## RuCl2* + H* -> RuCl* + HCl* on Al/Ru-terminated RuAl (110)
RPBE//rev-vdW-DF2 results
remark: this method puts whole depositions too far uphill
ΔE of reaction with adsorbates at infinite separation: 1.11 eV

## GeSe2 in the amorphous state, reaction Ge-Se + H2O → Ge-OH + H-Se of one molecule with one Ge-Se bond, averaged over 3 representative bonds
r2SCAN+rVV10 results
remark: this method missed its lab check on reaction energies; a learned potential made the glass
reaction energy ΔE referenced to the isolated molecule and the bare glass, negative if favorable: 0.38 eV

## the reaction SiF2N(CH3)2* → SiFN(CH3)2* + F* on Co/Si-terminated CoSi2(110)
rev-vdW-DF2 results
remark: not checked against measurements; the surface itself rearranges
ΔE of reaction with adsorbates at infinite separation: 0.60 eV

## SiO2 (amorphous, ordinary density, from bond switching), reaction Si-O + HBr → Si-Br + H-O of one molecule with one Si-O bond, for one representative 1.6 Å Si–O bond, attacked Si coordinated by 4 O, leaving O by 2 Si, Si–O–Si angle 147°
PBE0-D3(BJ) on r2SCAN+rVV10 geometries results
remark: the same calculation in r2SCAN+rVV10 missed its lab check on reaction energies; the glass is a bond-switching model; the attacked bond doesn't fully break
reaction energy ΔE referenced to the isolated molecule and the bare glass, negative if favorable: 1.46 eV